First-principles data

1. Mn impurity at the (10$\bar{1}$3) symmetric tilt boundary with [1$\bar{2}$10] tilt axis in hexagonal close-packed Ru, one solute per 0.67 nm² of boundary area: RPBE (remark: only its sign in r2SCAN was checked against measurements) Rice-Wang change in cleavage work per impurity atom (negative when embrittling), impurity left in place on cleavage -0.29 eV
2. Al at the [1$\bar{1}$0] Σ11 (332) symmetric tilt grain boundary in bcc Mo, one solute per 0.93 nm² of boundary area: PBEsol (remark: only its sign in r2SCAN was checked against measurements) effect of solute on work of separation, per solute atom, Rice-Wang (positive = cohesion-enhancing, negative = embrittling), ground-state solute site on either fracture surface -0.85 eV
3. interfacial Mn in the Ir(111)/Si$_3$N$_4$(0001) coincidence interface (beta polymorph of Si$_3$N$_4$), solute coverage 1 atom per 1.60 nm², 25:3 coincidence cell, 30° rotation, Si$_3$N$_4$ strained 3.2% and 3.2%: PBEsol (remark: the same calculation in r2SCAN missed its lab check; an idealized interface, with no sites tried inside the Si3N4; includes a transfer of charge that parted faces wouldn't have) Δ(2γ_int) per solute atom in the Rice-Wang model, solute on the Si$_3$N$_4$ fracture surface (negative = embrittling) 0.81 eV
4. Hf at the Σ5 symmetric tilt grain boundary on the (310) plane with [001] tilt axis in fcc Cu, one solute per 0.81 nm² of boundary area: r2SCAN (remark: only its sign was checked against measurements) effect of solute on work of separation, per solute atom, Rice-Wang (positive = cohesion-enhancing, negative = embrittling), ground-state solute site on either fracture surface 1.23 eV, ΔW$_{sep}$ per unit area with the solute on its preferred fracture surface, at the most stable site 0.24 J/m2
5. S substituting for Si at the coincidence interface of Si-terminated NiSi2(111) with Ti-terminated TiN(111), solute coverage 1 atom per 0.88 nm², 7:12 coincidence cell, 10.9° rotation, TiN strained -2.8% and -2.8%: r2SCAN (remark: this method missed its lab check; an idealized interface, with no sites tried inside the TiN; the conductor would break within itself first) Δ(2γ_int) per solute atom in the Rice-Wang model, solute on the TiN fracture surface (negative = embrittling) -2.91 eV, solute-induced change in the work of separation per unit area, with the solute left on the TiN fracture surface -0.53 J/m2
6. S at the Ir Σ3 (111)[1$\bar{1}$0] symmetric tilt GB (fcc), one solute per 0.77 nm² of boundary area: RPBE (remark: only its sign in r2SCAN was checked against measurements) effect of solute on work of separation, per solute atom, Rice-Wang (positive = cohesion-enhancing, negative = embrittling), ground-state solute site on either fracture surface -4.47 eV
7. Cl replacing Ti at the coherent interface between C54-TiSi$_2$(001) and O-terminated α-quartz SiO$_2$(0001), area per solute 0.59 nm², commensurate at 1:1 surface cells, twist angle of 0.1°, in-plane strains of -2.9% and -3.4% in SiO$_2$, lattice axes labelled a < b < c: r2SCAN (remark: this method missed its lab check; an idealized interface, with no sites tried inside the SiO2; may not be fully relaxed; the fracture surfaces are metastable; the host has moments that may be an artifact; the conductor would break within itself first; the bare oxygen-rich face may have a lower form) Δ(2γ_int) per solute atom in the Rice-Wang model, solute on the TiSi$_2$ fracture surface (negative = embrittling) -2.76 eV, solute-induced change in the work of separation per unit area, with the solute left on the TiSi$_2$ fracture surface -0.75 J/m2
8. Cu at the coincidence interface of Mo(110) with Al-terminated α-Al2O3(0001), one solute atom per 0.77 nm², matched at 11:4 surface cells, rotated by 7.1°, Al2O3 strained by 2.4% and -3.9%: RPBE (remark: the same calculation in r2SCAN missed its lab check; an idealized interface, with no sites tried inside the Al2O3; the cell's two interfaces act on each other across the thin layer) ΔW$_{sep}$ per solute atom (Rice-Wang), solute on the Mo fracture surface, negative for embrittlement -0.35 eV
9. Co solute at the Σ9(114)[1$\bar{1}$0] STGB in fcc Rh, one solute per 1.23 nm² of boundary area: PBEsol (remark: only its sign in r2SCAN was checked against measurements; the fracture surfaces are metastable) effect of solute on work of separation, per solute atom, Rice-Wang (positive = cohesion-enhancing, negative = embrittling), ground-state solute site on either fracture surface -0.05 eV
10. interstitial H at the (101)[010] symmetric tilt grain boundary in θ-CuAl$_2$, one solute per 0.92 nm² of boundary area: RPBE (remark: not checked against measurements; a lower structure of the clean boundary exists) Rice-Wang change in cleavage work per impurity atom (negative when embrittling), impurity left in place on cleavage -0.12 eV
11. interfacial Re in the Cu(111)/Si$_3$N$_4$(0001) coincidence interface (beta polymorph of Si$_3$N$_4$), solute coverage 1 atom per 0.50 nm², 9:1 coincidence cell, 0° rotation, Si$_3$N$_4$ strained -0.3% and -0.3%: r2SCAN (remark: this method missed its lab check; an idealized interface, with no sites tried inside the Si3N4; the conductor would break within itself first; the fracture surfaces are metastable) ΔW$_{sep}$ per solute atom (Rice-Wang), solute on the Cu fracture surface, negative for embrittlement 0.57 eV, W$_{sep}$(segregated) − W$_{sep}$(clean), solute on the Cu free surface 0.18 J/m2
12. Mn substituting for Ru at the Σ5 (310)[001] symmetric tilt grain boundary in CsCl-type RuAl, one solute atom per 0.84 nm²: RPBE (remark: not checked against measurements; the host has moments that may be an artifact) effect of solute on work of separation, per solute atom, Rice-Wang (positive = cohesion-enhancing, negative = embrittling), ground-state solute site on either fracture surface -0.80 eV
13. Cl_Ni substitutional defect at the Σ5 (310)[001] symmetric tilt GB in NiSi$_2$ (fluorite), one solute per 0.92 nm² of boundary area: r2SCAN (remark: not checked against measurements; a lower, rearranged form isn't counted; the fracture surfaces are metastable; the cut leaves faces that lie above the crystal's plain ones) Rice-Wang change in cleavage work per impurity atom (negative when embrittling), impurity left in place on cleavage -1.97 eV, change in the Griffith work of interfacial separation due to the solute (solute left at the site where cleavage finds it) -0.34 J/m2, free surface segregation energy E$_{seg}$ (bulk NiSi$_2$ substitutional reference, solute not moved from its as-cleaved site, exothermic negative) -5.18 eV
14. Ti at the Cu(111)/Ti-terminated TiN(111) coincidence interface, solute coverage 1 atom per 0.66 nm², 4:3 coincidence cell, 30° rotation, TiN strained -2.4% and -2.4%: RPBE (remark: the same calculation in r2SCAN missed its lab check; an idealized interface, with no sites tried inside the TiN; the conductor would break within itself first) ΔW$_{sep}$ per solute atom (Rice-Wang), solute on the Cu fracture surface, negative for embrittlement 0.20 eV
15. interstitial B at the tetragonal MoSi$_2$(110)/Si-terminated 3C-SiC(111) coincidence interface, solute coverage 1 atom per 0.71 nm², 4:9 coincidence cell, 0.1° rotation, SiC strained -2% and -2.3%: RPBE (remark: the same calculation in r2SCAN missed its lab check; an idealized interface, with no sites tried inside the SiC; a lower, rearranged form isn't counted; includes a transfer of charge that parted faces wouldn't have) Δ(2γ_int) per solute atom in the Rice-Wang model, solute on the SiC fracture surface (negative = embrittling) -1.46 eV
16. Ru(0001)/β-Si$_3$N$_4$(0001) CSL heterointerface containing P, solute coverage 1 atom per 1.58 nm², 25:3 coincidence cell, 30° rotation, Si$_3$N$_4$ strained 2.6% and 2.6%: RPBE (remark: the same calculation in r2SCAN missed its lab check; an idealized interface, with no sites tried inside the Si3N4) ΔW$_{sep}$ per solute atom (Rice-Wang), solute on the Ru fracture surface, negative for embrittlement -0.60 eV
17. Th at the Ir(111)/TiN(001) coincidence interface, solute coverage 1 atom per 1.02 nm², 16:11 coincidence cell, 4.3° rotation, TiN strained 3.6% and 0.3%: r2SCAN (remark: this method missed its lab check; an idealized interface, with no sites tried inside the TiN) ΔW$_{sep}$ per solute atom (Rice-Wang), solute on the Ir fracture surface, negative for embrittlement -2.77 eV, W$_{sep}$(segregated) − W$_{sep}$(clean), solute on the Ir free surface -0.43 J/m2
18. S substituting for Cu at the metastable form of the coincidence interface of Al-terminated θ-CuAl2(001) with Ta-terminated WC-type TaN(0001), solute coverage 1 atom per 1.08 nm², 3:15 coincidence cell, 15° rotation, TaN strained 0.1% and -3.7%: r2SCAN (remark: this method missed its lab check; an idealized interface, with no sites tried inside the TaN; the clean interface may be only metastable; a lower, rearranged form isn't counted; the host has moments that may be an artifact; the conductor would break within itself first; the fracture surfaces are metastable) Δ(2γ_int) per solute atom in the Rice-Wang model, solute on the CuAl$_2$ fracture surface (negative = embrittling) -0.87 eV, solute-induced change in the work of separation per unit area, with the solute left on the CuAl$_2$ fracture surface -0.13 J/m2
19. W at the coincidence boundary between Ru (0001) and WC-prototype TaN (0001) terminated by Ta, solute coverage 1 atom per 1.01 nm², 16:13 coincidence cell, 13.9° rotation, TaN strained 2.2% and 2.2%: RPBE (remark: the same calculation in r2SCAN missed its lab check; an idealized interface, with no sites tried inside the TaN; the conductor would break within itself first) ΔW$_{sep}$ per solute atom (Rice-Wang), solute on the Ru fracture surface, negative for embrittlement -0.30 eV
20. interstitially dissolved C at the [1$\bar{1}$0] symmetric tilt Σ3 (111) grain boundary in CsCl-type NiAl, one solute per 0.57 nm² of boundary area: PBEsol (remark: not checked against measurements) effect of solute on work of separation, per solute atom, Rice-Wang (positive = cohesion-enhancing, negative = embrittling), ground-state solute site on either fracture surface -0.26 eV
21. Cu substituting for Al at the Σ5 (310)[001] symmetric tilt grain boundary in CsCl-type IrAl, one solute atom per 0.85 nm²: RPBE (remark: not checked against measurements) effect of solute on work of separation, per solute atom, Rice-Wang (positive = cohesion-enhancing, negative = embrittling), ground-state solute site on either fracture surface 0.49 eV
22. S substituting for Ti at the coincidence interface of C54 TiSi2(001) with bcc Ta(110), one impurity atom per 1.18 nm², supercell of 6:15 surface unit cells, 10.7° in-plane rotation, 1.6% and 0.2% strain applied to tantalum, indexed with a < b < c: RPBE (remark: the same calculation in r2SCAN missed its lab check; an idealized interface, with no sites tried inside the Ta; the conductor would break within itself first) Δ(2γ_int) per solute atom in the Rice-Wang model, solute on the TiSi$_2$ fracture surface (negative = embrittling) -1.42 eV
23. H at the coincidence interface of Rh(111) with two sheets of graphene, one solute atom per 0.81 nm², matched at 13:16 surface cells, rotated by 13.9°, graphene strained by -1.6% and -1.6%: rev-vdW-DF2 (remark: the same calculation in r2SCAN missed its lab check; an idealized interface, with no sites tried inside the graphene) ΔW$_{sep}$ per solute atom (Rice-Wang), solute on the Rh fracture surface, negative for embrittlement -0.06 eV
24. interstitial F at the coincidence interface of C54 TiSi2(001) with Si-terminated 3C-SiC(111), area per solute 0.59 nm², commensurate at 3:7 surface cells, twist angle of 10.7°, in-plane strains of 1.6% and 1% in SiC, lattice axes labelled a < b < c: RPBE (remark: the same calculation in r2SCAN missed its lab check; an idealized interface, with no sites tried inside the SiC) Δ(2γ_int) per solute atom in the Rice-Wang model, solute on the TiSi$_2$ fracture surface (negative = embrittling) -2.35 eV